orthorhombic Cu4YGd (Imm2, #44) by DFT-r2SCAN → volume per atom 17.8 A^3/atom
triclinic Co8P4O16BrF3 (P1, #1) by r²SCAN+U (remark: the magnetic order is undecided) → net magnetization 0.00 Bohr magnetons per atom
monoclinic Bi2AuPd8 (C2/m, #12) by r²SCAN+rVV10 → crystal density 13.18 g/cc, formation energy with respect to competing phases 38 meV atom⁻¹, cohesion energy 4.23 eV atom⁻¹, density of states at the Fermi energy 0.42 per eV per atom
triclinic Sc5Cu5O13 (P1, #1) by DFT-r2SCAN → net magnetization 0.00 Bohr magnetons per atom
orthorhombic GaSm3S6 (Cmc2_1, #36) by DFT-r2SCAN → compression modulus 67 GPa
Ca2Pd2Ga (C2/c) by DFT-r2SCAN → heat of formation -0.80 eV atom⁻¹
Zn2SnO4 (P4122) by r²SCAN for the defects, against the other code's G0W0 band edges → p-type pinning energy E_pin(p) − E_VBM(G₀W₀) 2.10 eV, n-type doping limit below the G0W0 CBM -0.71 eV
LiCu7Zn16Al8S32 (I-42m) by B3LYP → net magnetization 0.00 Bohr magnetons per atom
rhombohedral Sc4Ba3O9 (R-3, #148) by DFT-r2SCAN → crystal density 5.30 g/cc, formation energy with respect to competing phases -15 meV atom⁻¹, cohesion energy 6.51 eV atom⁻¹
orthorhombic TiLu2O5 (Cmcm, #63) by DFT-r2SCAN → crystal density 7.15 g/cc, formation energy with respect to competing phases 64 meV atom⁻¹, cohesion energy 7.08 eV atom⁻¹
triclinic Ga3In28AsO48 (P-1, #2) by DFT-r2SCAN → calculated energy band gap 0.88 eV
rhombohedral Nb6SrAgKCl18 (R3, #146), start: r²SCAN by GW (G0W0@r²SCAN) → calculated energy band gap 1.99 eV
rhombohedral HfCaN2 (R-3m, #166) by DFT-r2SCAN → high-frequency dielectric constant ε∞ (r2SCAN) 8.10
orthorhombic Ta2Bi2CaO9 by G0W0@r²SCAN → calculated Eg (G0W0) 4.68 eV
ThHfN2 (R-3m), (0001) surface by DFT-r2SCAN → surface energy per unit area 2.17 J/m^2
hexagonal TiGe2 (P6_222, #180), (22-43)-oriented surface by DFT-r2SCAN → surface energy per unit area 1.44 J/m^2
chalcopyrite BeSiAs2 (I-42d) by r²SCAN+rVV10 → crystal density 4.13 g/cc, formation energy with respect to competing phases -118 meV atom⁻¹, cohesion energy 4.00 eV atom⁻¹
WGe2 (I4/mmm) by DFT-r2SCAN → heat of formation 0.13 eV atom⁻¹
KAgMg2F6 (P4/mmm) by DFT-r2SCAN → net magnetization 0.00 Bohr magnetons per atom
rhombohedral Tl2HgTe (R-3m, #166), neutral missing Hg atom by r²SCAN+rVV10 → vacancy-induced change in total magnetic moment 0.00 μB
cubic CoGe by a learned potential, on slabs that it relaxed and DFT didn't → weighted surface energy ⟨γ⟩ from the Wulff construction (slabs optimised with an ML potential, not with DFT) 1.71 J/m^2, relative area of the predominant {hkl} family on the equilibrium crystal shape (ECS), from MLIP-optimized slabs without DFT reoptimization 61 %, flatness of the Wulff polyhedron based on surface slabs relaxed only with a machine-learned force field 1, Wulff shape elongation (MLIP-relaxed slabs, no DFT relaxation) 1, equilibrium morphology sphericity (slabs optimised by ML potential, not by DFT) 0.96
hexagonal ZnNi3GdB (P6/mmm, #191) by DFT-r2SCAN → net magnetization 1.20 Bohr magnetons per atom
orthorhombic CoSm2C (Immm, #71) by DFT-r2SCAN → heat of formation -0.24 eV atom⁻¹
cubic NiGe2 (Fm-3m, #225) by DFT-r2SCAN → net magnetization 0.00 Bohr magnetons per atom